DFT results

| crystal | symmetry | system | theory | result |
|---|---|---|---|---|
| As₂Cd₃I₂Mn | P3m1, #156 | - | hybrid DFT (HSE06) | magnetization M 0.6 μB/atom |
| HfS₂Se₂W | Pm, #6 | fixed WMoS₂Se₂ cell | r2SCAN+D3(BJ) | mean NN distance 2.463 Å; average distance from the Hf site to its 6 nearest neighbors 2.549 Å |